1. monoclinic Mn₅NbNi₂Ta₄ (C2/m, No. 12): HSE06 density of electronic states g(E) within roughly 0.4 eV on either side of the Fermi level 0.551 states/eV per atom, mixing energy relative to Ta₂Nb₃Ni and Ta₂Mn₃Ni in the R-3m structure 15.76 meV per atom